DFT results

* rhombohedral MgO$_{3}$Ru (space group R$\bar{3}$, No. 148): MACE-MPA-0 (machine-learned potential) (remark: doubtful: it relaxed to a cell whose proportions differ from the given one's by over 8%) V/N 10.8 Å³/atom
* tetragonal CHf$_{4}$N$_{2}$ (space group I$\bar{4}$m2, No. 119): PBEsol V/N 13.3 Å³/atom
* monoclinic F$_{6}$LiMn$_{3}$O$_{2}$ (space group P2$_{1}$/c, No. 14): PBE+U V/N 11.4 Å³/atom
* rhombohedral Ag$_{3}$Pd$_{3}$Sn$_{2}$ (space group R$\bar{3}$m, No. 166): PBE V/N 18.0 Å³/atom
* rhombohedral GaMgO$_{4}$Sc (space group R3m, No. 160): LDA V/N 11.0 Å³/atom
* tetragonal Ba$_{2}$O$_{9}$SrTi$_{3}$ (space group P4mm, No. 99): rigid-ion Morse (force field) (remark: doubtful) V/N 12.6 Å³/atom
* monoclinic Cd$_{2}$S$_{6}$SeTeZn$_{6}$ (space group Pm, No. 6), +2% biaxial strain in the (100) plane: Stillinger-Weber (force field) V/N 23.1 Å³/atom
* trigonal Au$_{3}$Cu$_{5}$Sb$_{8}$ (space group P$\bar{3}$m1, No. 164): vdW-DF-cx V/N 21.2 Å³/atom